Compound	Space group	System	observed	Functional	Remark	Formation energy [eV/atom]
orthorhombic Fe<sub>6</sub>AlGa	Pmmn, #59	2/2 SL	-	r2SCAN	doubtful: it includes the strain energy of another functional's geometry	-0.09
Pd3CuIn	C2/c	-	-	MACE-MPA-0 (machine-learned potential)	-	-0.35
trigonal SrMgPd<sub>2</sub>Si<sub>2</sub>	P-3m1, #164	-	-	r2SCAN	-	-0.70
tetragonal Ca<sub>2</sub>Pd<sub>4</sub>SnGeSi<sub>2</sub>	P4mm, #99	2/2 SL	-	PBEsol	-	-0.77
BeGa2Te4	I-4	-	-	r2SCAN	-	-0.43
monoclinic BaSrMg<sub>2</sub>O<sub>8</sub>	C2, #5	1/1 SL	-	LDA	doubtful: it includes the strain energy of another functional's geometry	-2.09
tetragonal germanium(IV) selenide	P4<sub>2</sub>/nmc, #137	-	GeSe2 (phase not stated): formation enthalpy = -93.2 kJ/mol (298.15 K)	rev-vdW-DF2	-	-0.19
Li2Lu2Pd2SiGe	R3m	2 + 2 superlattice	-	PBEsol	-	-0.74
post-perovskite calcium iridate	-	-	-	vdW-DF-cx	doubtful: it includes the strain energy of another functional's geometry	-1.97
cubic Ti<sub>6</sub>SnPb	F4<sub>1</sub>32, #210	2/2 SL	-	r²SCAN+rVV10	-	-0.26
monoclinic IrRuO<sub>4</sub>	P2<sub>1</sub>, #4	2/2 SL	-	PBEsol	-	-0.98
TiPtGeSi	Pm	-	-	r2SCAN	doubtful: it includes the strain energy of another functional's geometry	-0.52
tetragonal BaPtGaGe<sub>2</sub>	I4mm, #107	-	-	LDA	doubtful: it includes the strain energy of another functional's geometry	-0.71
HfPb2	Cmcm	-	-	PBEsol	-	0.06
ScNbN2	P63/mmc	-	-	r2SCAN	-	-1.91
Cd3Zn3SeSTe4	Pm	1 + 1 superlattice	-	PET-MAD-S 1.6 (machine-learned potential)	-	-0.63
monoclinic NbMoAs<sub>2</sub>	C2, #5	3/3 SL	-	PET-MAD-S 1.6 (machine-learned potential)	-	-0.51
orthorhombic Ba<sub>2</sub>CrWNi<sub>2</sub>As<sub>4</sub>	C222, #21	2/2 SL	-	SevenNet-0 (machine-learned potential)	-	-0.58
orthorhombic Co<sub>4</sub>Pt<sub>2</sub>Al<sub>3</sub>Ga<sub>3</sub>	Pmmm, #47	2/2 SL	-	r2SCAN	-	-0.50
WIr2	C2/m	-	-	HSE06	-	-0.24
monoclinic Cu4Ge2TeSSe4	Cm	1 + 1 superlattice	-	rSCAN	-	-0.26
HfNi4Ag	F-43m	-	-	PET-OMat-S (machine-learned potential)	-	-0.34
Nb2V2CrMoAl2	Pm	1 + 1 superlattice	-	r2SCAN	doubtful	-0.13
orthorhombic VRuNiPt	Pmmm, #47	-	-	MACE-MPA-0 (machine-learned potential)	-	-0.32
Ni5CuSb2	R-3m	-	-	BLYP	doubtful: it includes the strain energy of another functional's geometry	0.09
trigonal SrPb<sub>2</sub>	P-3m1, #164	-	-	MS2	doubtful: it includes the strain energy of another functional's geometry	-0.42
orthorhombic MnV<sub>2</sub>Mo	Immm, #71	-	-	PBEsol	-	-0.13
tetragonal La<sub>2</sub>ScGaC	P4/mmm, #123	-	-	OFR2	doubtful: it includes the strain energy of another functional's geometry	-0.43
Mn<sub>2</sub>SSe<sub>2</sub>	-	2D form	-	MACE-MPA-0 (machine-learned potential)	doubtful: it includes the strain energy of another functional's geometry	-0.48
rhombohedral LaCuO<sub>3</sub>	R-3c, #167	-	-	PBEsol	-	-2.13
orthorhombic SrAuSnPb	Amm2, #38	1/1 SL	-	PBEsol	-	-0.49
monoclinic HfLi<sub>2</sub>AgAuHg	Pm, #6	1/1 SL	-	r2SCAN	-	-0.18